## cubic SnFe8Ti4C3 (space group Pm-3m)
r2SCAN meta-GGA results
electronic DOS in a window of about ±0.4 eV centered on the Fermi energy: 0.199 states/eV per atom
G_Hill: 30.94 GPa
VRH Young's modulus: 89.03 GPa
νH: 0.439

## Al (space group Fm-3m)
PBE+D4 results
electronic DOS in a window of about ±0.4 eV centered on the Fermi energy: 0.416 states/eV per atom